First-principles data

CaAg (Cmcm), (001) surface, 4.6 Å film by DFT (LDA) => density of states within about 0.2 eV of the Fermi energy 0.369 states/eV per atom